Computed values

At the ωB97M-V/SMD//B3LYP-D4 level, the second intermediate in the aqueous cleavage of the Si-O bond of Si(OH)3-OSi(OSiH3)3 (a cluster model of SiO2) by water (3 further explicit waters, in pure water, associative path; at this point: adduct) shows a Si–O(leaving group) Wiberg bond index of 0.49, a central Si atomic charge (IAO) of 1.87 e and a partial charge on the leaving oxygen from intrinsic atomic orbital analysis of -1.01 e.
At the DFT (r2SCAN) level, Na dissolved in NbAl3 [I4/mmm] (element-rich limits at μ_i = μ_i(pure element) or where a vacancy formation energy reaches zero, other compounds neglected) (remark: this method missed its lab check; this route is in doubt) shows an equilibrium E_a for Al-vacancy-assisted diffusion from the ground-state site, Nb-rich of 3.30 eV and an equilibrium E_a for Al-vacancy-assisted diffusion from the ground-state site, Al-rich of 5.16 eV.
At the RPBE on r2SCAN geometries level, interstitial titanium (Ti_i) diffusion in HfB2 [P6/mmm] (remark: not checked against measurements) shows a migration barrier within the (001) plane of 1.07 eV, a barrier to long-range 3D migration of 1.20 eV, an energy of the true interstitial relative to the lowest-energy configuration, in which it occupies a host site of 0.37 eV and an E_m for the direct interstitial mechanism, solute never residing on a host site of 0.71 eV.
At the optB88-vdW//rev-vdW-DF2 level, the reaction Rh(EtCp)(chd)* → Rh(cyclo[C(CHCH3)CHCHCHCH])(chd)* + H* on Rh(111) precovered with 1.3 (EtCp) per nm² (1.57 nm² cell, chd: 1,3-cyclohexadiene) (remark: the same calculation in rev-vdW-DF2 missed its lab check on clean surfaces' barriers) shows a forward barrier E_a,fwd, referenced to the adsorbed reactant of 0.53 eV and a difference in gas-referenced transition-state energy between the covered and clean surfaces (covered − clean) of 0.27 eV.
According to DFT (r2SCAN), a Ga atom (neighbours O at 1.85, 1.88 and 1.92 Å; H at 1.59 Å; nearest metal Ga at 3.16 Å; 1.59 Å from the defect) at an O vacancy holding one H (charge +1; as H on metal; the missing O was bonded to 2 Ga and 1 Zn; nearest metals Ga at 1.6 Å, Zn at 2.4 Å, Ga at 2.4 Å, Ga at 3.1 Å and Ga at 3.1 Å) in a-GaZnO (Ga:Zn = 2:1) (remark: not checked against measurements; a learned potential made the glass; without the cell's charged background, about 0.2 eV higher per unit of positive charge; with the core hole its sign may differ) has an initial-state Ga 1s core-level binding energy shift relative to the Ga average in the defect-free film of 0.74 eV and a change in the atom's initial-state Ga 1s binding energy on introducing the defect of 0.61 eV.
According to DFT-PBEsol, an isolated Fe adatom on Pd(100) (remark: the same calculation in r2SCAN+rVV10 missed its lab check on barriers) has a minimum activation energy for surface diffusion by hopping of 1.138 eV and an exchange diffusion barrier with a surface atom of 0.670 eV.
At the DFT (r2SCAN) level, an O atom (bonded to 4 Zn at 1.94 to 2.09 Å) in a-GaZnO (Ga:Zn = 1:5) (melt-quench model no. 3, without defects) (remark: such values missed their lab check; a learned potential made the glass) shows a ¹⁷O QCC (C_Q) of -2.58 MHz and an EFG tensor asymmetry of 0.59.
At the rev-vdW-DF2 level, monolayer GaSe-type AlSe on a polar monolayer of CuInP2Se6 (√3×√3 on 1×1 cells, rotated by 30°, the polar layer strained to fit, the polar layer's dipole towards GaSe-type AlSe, which lies on its side with the Cu) (remark: not checked against measurements; sensitive to the choice of valence shells) shows an interlayer binding energy of 17.49 meV Å⁻² and an interlayer separation measured between the facing planes of atoms of 3.230 Å.